DFT results

formula	symmetry	system	functional	result
ordered Al0.75Ga0.25P(010) slab	Cm	film 7.7 angstroms in thickness	PBE	ionization potential (IP) 5.80 eV
zinc-blende Si0.5Ge0.5	-	P-on-Si substitution (P_Si), 1/16 substitution	LDA	ΔE_sub 0.45 eV